With r2SCAN+rVV10, we obtain for defect chalcopyrite zinc indium selenide (110) (terminated by half a plane of ZnIn, with Se beneath, from the bulk band edges) an ionization potential of 5.98 eV.
With r2SCAN+rVV10, we obtain for orthorhombic silicon diphosphide (001) (Pnma) (P-terminated, with 2 P beneath, from the bulk band edges) an ionization potential of 5.79 eV.
Calculations on ordered PbZr0.5Ti0.5O3 (11-20) (R3m) (O-terminated, with half a plane of O and Pb2ZrTiO2 beneath, from the bulk band edges) with r2SCAN meta-GGA yield an ionization potential of 5.00 eV.
With r2SCAN meta-GGA, we obtain for InScZnS4 (110) (Imma) (terminated by half a plane of Zn, with ScInS4 beneath, from the bulk band edges) an ionization potential of 6.39 eV.
Calculations on HfSr6O8 (210) (Fm-3m) (O-terminated, with Sr2HfO2 beneath, from the bulk band edges) with HSE06 hybrid DFT yield an ionization potential of 5.55 eV.
With HSE06 hybrid DFT, we obtain for lutetium arsenate (100) (I41/amd) (O-terminated, with LuAsO2 beneath, from the bulk band edges) an ionization potential of 9.21 eV.
Calculations on antifluorite lithium selenide (111) (Li-terminated, with Se beneath, from the bulk band edges) with HSE06 hybrid DFT yield an ionization potential of 5.02 eV.
With HSE06 hybrid DFT, we obtain for MoSc2O6 (110) (P42/mnm) (O-terminated, with 2 O beneath, from the bulk band edges) an ionization potential of 8.16 eV.
Calculations on rubidium ozonide (001) (P21/c) (O-terminated, with O and Rb beneath, from the bulk band edges) with r2SCAN meta-GGA yield an ionization potential of 5.39 eV.
With r2SCAN+rVV10, we obtain for C10H8N14Zn (1-10) (P-1) (N-terminated, with half a plane of H, N (out of CN), CH (out of ZnC2H2N3), N, 2 C (out of C2N), N, N (out of C2N), C, H, ZnCHN3 (out of ZnC2H2N3), H, N, C (out of CN), half a plane of H, HN4, C, C and CH beneath, from the bulk band edges) an ionization potential of 5.53 eV.
Calculations on ordered ZnGe0.5Si0.5P2 (110) (I-4) (ZnGeP2-terminated, with ZnSiP2 beneath, from the bulk band edges) with HSE06 hybrid DFT yield an ionization potential of 5.78 eV.
Calculations on stannite-type GaZn2CuSe4 (110) (Zn2Se2-terminated, with CuGaSe2 beneath, from the bulk band edges) with r2SCAN meta-GGA yield an ionization potential of 5.36 eV.
Calculations on the (10-1) surface of MgSn5Te6 (C2/m) (ending in Te over MgSn5Te4, from the bulk band edges) with r2SCAN+rVV10 yield an ionization potential of 3.99 eV.
Calculations on the (01-18) surface of CdInPSe (R3m) (ending in CdInPSe over CdInPSe, from the bulk band edges) with HSE06 hybrid DFT yield an ionization potential of 5.85 eV.
Calculations on BTO (10-11) (P63/mmc) (terminated by BaO2 (out of BaO3), with Ba beneath, from the bulk band edges) with r2SCAN meta-GGA yield an ionization potential of 4.46 eV.
Calculations on manganese chromate (112) (Cmcm) (O-terminated, with O, O and CrO beneath, from the bulk band edges) with r2SCAN+U yield an ionization potential of 6.45 eV.
Calculations on NiMg7O8 (201) (P4/mmm) (Mg2O2-terminated, with Mg2O2 and MgNiO2 beneath, from the bulk band edges) with r2SCAN+U yield an ionization potential of 5.21 eV.
With HSE06 hybrid DFT, we obtain for Nb2Mg3O8 (001) (Cmce) (terminated by half a plane of Mg2O2, with O, Nb, MgO4, Nb, O and Mg2O2 beneath, from the bulk band edges) an ionization potential of 7.52 eV.
With r2SCAN+rVV10, we obtain for C12H10Dy2O16 (1-10) (P-1) (HO-terminated, with H and H beneath, from the bulk band edges) (remark: 4f levels left out) an ionization potential of 7.42 eV.
Calculations on the (001) surface of TiO(SO4) (Pnma) (ending in O over Ti, from the bulk band edges) with r2SCAN meta-GGA yield an ionization potential of 7.01 eV.
Calculations on ordered CuIn0.5Al0.5Se1.5S0.5 (01-1) (P1) (Cu-terminated, with S beneath, from the bulk band edges) with r2SCAN meta-GGA yield an ionization potential of 5.35 eV.
With r2SCAN meta-GGA, we obtain for Ag3N5O6 (010) (Cmc21) (terminated by 2 O, with Ag beneath, from the bulk band edges) an ionization potential of 5.96 eV.
Calculations on RhScLa2O6 (10-1) (P21/c) (terminated by 2 O, with O beneath, from the bulk band edges) with HSE06 hybrid DFT yield an ionization potential of 5.35 eV.
With HSE06 hybrid DFT, we obtain for AgSeS2O8 (10-1) (C2/m) (O-terminated, with 2 O beneath, from the bulk band edges) an ionization potential of 8.01 eV.
Calculations on half-Heusler BiNiSc (111) (Sc-terminated, with Ni beneath, from the bulk band edges) with HSE06 hybrid DFT yield an ionization potential of 3.40 eV.
Calculations on the (001) surface of Na2UO2(BO3) (Cmcm) (ending in half a plane of Na over O, from the bulk band edges) with HSE06 hybrid DFT yield an ionization potential of 4.54 eV.
With HSE06 hybrid DFT, we obtain for ordered Ge0.75Si0.25 (001) (P-4m2) (Ge-terminated, with Si beneath, from the bulk band edges) an ionization potential of 4.87 eV.
With HSE06 hybrid DFT, we obtain for Ta3YN6 (10-3) (P21/m) (N-terminated, with N and N beneath, from the bulk band edges) an ionization potential of 5.96 eV.
Calculations on MgSrSi2P4 (110) (I-4) (P-terminated, with SrSi beneath, from the bulk band edges) with HSE06 hybrid DFT yield an ionization potential of 4.17 eV.
Calculations on tin sesquiselenide (001) (Pnma) (Se-terminated, with Sn beneath, from the bulk band edges) with r2SCAN+rVV10 yield an ionization potential of 5.21 eV.
With r2SCAN meta-GGA, we obtain for triclinic magnesium pyroborate (01-1) (O-terminated, with Mg beneath, from the bulk band edges) an ionization potential of 7.03 eV.
With HSE06 hybrid DFT, we obtain for magnesium orthosilicate (0001) (P-3m1) (terminated by half a plane of Mg, with O beneath, from the bulk band edges) an ionization potential of 5.27 eV.